{"formula": "(100) 180° domain wall in orthorhombic Pca21 ZrO2", "case": "tetragonal mode not reversed, polar layers unshifted, strain ⊥ P: +1.5% along a, 0% along b", "xc": "HSE06 on r2SCAN+rVV10 geometries", "remark": "not checked against measurements", "σ_DW [mJ/m²]": 160.3, "barrier to translate the whole wall by one step with each O remaining in its original cation tetrahedron [mJ/m²]": 79.9}